DFT results

PBEsol gives a (112̄0) slab of PdYAs (No. 186) (6.4 Å slab) a density of states within about 0.2 eV of the Fermi level of 0.283 states/eV per atom.